Simulation summary

r2SCAN+rVV10 run on monoclinic tungsten trioxide-structured WO₃(010) with a Co(0001) overlayer (remark: this method failed a lab check: a work of adhesion's change between two substrates) finished: reversible work per unit area to separate the interface into two free surfaces = 1.00 J/m^2, work of adhesion (lesser of the work of separation and twice the metal surface energy) = 1.00 J/m^2, contact angle = 127 °
r2SCAN+rVV10 with HSE06 band edges run on I-42d ZnGeP2(110) on F-43m ZnS(110) finished: valence band step from ZnS to ZnGeP₂ = 1.26 eV, conduction band step from ZnS to ZnGeP₂ = -0.274 eV
r2SCAN+rVV10 run on Cmcm ZrSi2(010) on Ia-3 In2O3(100) finished: shortest nearest-neighbour distance across the interface = 1.76 Å
DFT-r2SCAN run on Ag(Ta) alloy at 400 K finished: free energy of grain boundary segregation = -0.139 eV, segregation energy at the most favorable site = -0.176 eV, solute misfit volume = 0.152 Å³
r2SCAN+rVV10 run on P21/m In6S7(001) on R-3m Bi2Te3(0001) finished: work per unit area to separate the interface into two free surfaces = 0.224 J/m^2, shortest nearest-neighbour distance across the interface = 3.44 Å, interfacial dipole = 0.141 eV
r2SCAN+rVV10 run on 1L-MoTe₂/Re(10-10) finished: unrelaxed work of separation W_sep = 1.60 J/m^2, interlayer distance = 2.33 Å, contact work function = 4.81 eV, vacuum level shift on adding the 2D layer = -0.466 eV
r2SCAN+rVV10 run on ZrNi₃(10-11)/BAs(110) finished: shortest nearest-neighbour distance across the interface = 1.89 Å, interfacial dipole = -0.295 eV
DFT-r2SCAN run on ZrCuSi₂ (No. 129) finished: V/N = 15.5 A^3/atom
r2SCAN+rVV10 run on Ru(0001)/Rh(111) finished: work per unit area to separate the interface into two free surfaces = 5.87 J/m^2, shortest nearest-neighbour distance across the interface = 2.65 Å, contact potential difference Φ(Ru) − Φ(Rh) = -0.0793 eV
r2SCAN+rVV10 run on Fm-3m MgO(100) on Fdd2 Sr3As4(010) finished: work per unit area to separate the interface into two free surfaces = 0.469 J/m^2, shortest nearest-neighbour distance across the interface = 2.64 Å, interfacial dipole = -0.320 eV
r2SCAN+rVV10 with HSE06 band edges run on t-HfO₂(101)/RbLaO₂(0001) stack finished: valence band step from RbLaO₂ to HfO₂ = -4.88 eV, conduction band step from RbLaO₂ to HfO₂ = -3.32 eV
r2SCAN+rVV10 with HSE06 band edges run on Ia-3 Lu2O3(110) on Ia-3 Y2O3(110) finished: valence band step from Y₂O₃ to Lu₂O₃ = 0.204 eV, conduction band step from Y₂O₃ to Lu₂O₃ = 0.241 eV
r2SCAN+rVV10 run on SnO(001)/WO₃(001) finished: work per unit area to separate the interface into two free surfaces = 0.578 J/m^2, shortest nearest-neighbour distance across the interface = 2.97 Å, interfacial dipole = -2.27 eV
r2SCAN+rVV10 with HSE06 band edges run on BaMg₂As₂(0001)/KF(100) stack, lattice match 2 finished: valence band step from KF to BaMg₂As₂ = 6.86 eV, conduction band step from KF to BaMg₂As₂ = 0.0299 eV
r2SCAN+rVV10 run on YBO₃(100)/MgF₂(110) finished: work per unit area to separate the interface into two free surfaces = 1.18 J/m^2, shortest nearest-neighbour distance across the interface = 2.10 Å, interfacial dipole = -1.65 eV
r2SCAN+rVV10 with HSE06 band edges run on TaN(10-11) (P-62m)/NaNO₃(10-11) interface (remark: this method failed a lab check: a barrier's change between two metals on one substrate) finished: Schottky barrier height for electrons = 1.82 eV, Schottky barrier height for holes = 3.31 eV
r2SCAN+rVV10 with HSE06 band edges run on ZrRh₃(110)/AlAs(110) interface (remark: this method failed a lab check: a barrier's change between two metals on one substrate) finished: Schottky barrier height for electrons = 0.900 eV, Schottky barrier height for holes = 1.08 eV
r2SCAN+rVV10 with HSE06 band edges run on MgPSe₃(0001)/SnO₂(101) stack finished: valence band step from SnO₂ to MgPSe₃ = 1.74 eV, conduction band step from SnO₂ to MgPSe₃ = 1.89 eV
r2SCAN+rVV10 with HSE06 band edges run on TbNiSb(110)/SnO₂(110) stack (remark: 4f levels left out) finished: valence band step from SnO₂ to TbNiSb = 3.26 eV, conduction band step from SnO₂ to TbNiSb = 0.852 eV
r2SCAN+rVV10 run on Mg(10-10)/Zr₂Ni(110) finished: work per unit area to separate the interface into two free surfaces = 2.48 J/m^2, shortest nearest-neighbour distance across the interface = 2.59 Å, contact potential difference Φ(Mg) − Φ(Zr₂Ni) = 0.106 eV
r2SCAN+rVV10 run on P63/mmc Ti2AlN(0001) on Fm-3m SnF3(100), fit 2 finished: shortest nearest-neighbour distance across the interface = 1.97 Å, interfacial dipole = -0.185 eV
r2SCAN+rVV10 run on YOBr/PtSe₂ vdW heterojunction finished: interface binding energy = 11.7 meV/Å², interlayer distance = 3.53 Å, interfacial dipole = -0.122 eV
r2SCAN+rVV10 with HSE06 band edges run on CaI₂/In2Se3-oct vdW heterojunction (remark: this method failed a lab check: barrier for holes) finished: valence band step from CaI₂ to In₂Se₃-oct = 0.206 eV
r2SCAN+rVV10 run on hexagonal BN(0001)/CrN(100) finished: work per unit area to separate the interface into two free surfaces = 0.620 J/m^2, shortest nearest-neighbour distance across the interface = 2.58 Å, interfacial dipole = -0.858 eV
r2SCAN+rVV10 with HSE06 band edges run on R-3m RbNdSe2(0001) on Fd-3m Si(111), fit 2 (remark: 4f levels left out) finished: valence band step from Si to RbNdSe₂ = 0.415 eV, conduction band step from Si to RbNdSe₂ = 1.81 eV
DFT-r2SCAN run on MgCdO₂ (No. 166) finished: bulk modulus B0 = 154 GPa
r2SCAN+rVV10 run on PrMg(100)/orthorhombic SrZrO₃(101), lattice match 2 (remark: this method failed a lab check: work of separation) finished: work per unit area to separate the interface into two free surfaces = 2.12 J/m^2
r2SCAN+rVV10 with HSE06 band edges run on Lu₂Si₂O₇(110)/Sr₃P₂O₈(0001) stack finished: valence band step from Sr₃P₂O₈ to Lu₂Si₂O₇ = 0.891 eV, conduction band step from Sr₃P₂O₈ to Lu₂Si₂O₇ = 0.0815 eV
DFT-r2SCAN run on CoSi deposited on CdZnTe₂(110) finished: energy per unit interface area = 1.92 J/m^2
r2SCAN+rVV10 run on CuAl₂(110)/AlAs(110) (remark: this method failed a lab check: work of separation) finished: work per unit area to separate the interface into two free surfaces = 1.08 J/m^2
r2SCAN+rVV10 run on AlTaO₄(001)/GeSe(100) finished: work per unit area to separate the interface into two free surfaces = 0.351 J/m^2, shortest nearest-neighbour distance across the interface = 2.79 Å, interfacial dipole = -0.0669 eV
r2SCAN+rVV10 with HSE06 band edges run on VH₂(111)/InF₃(01-12) interface, lattice match 2 (remark: this method failed a lab check: a barrier's change between two metals on one substrate) finished: Schottky barrier height for electrons = 1.50 eV, Schottky barrier height for holes = 4.94 eV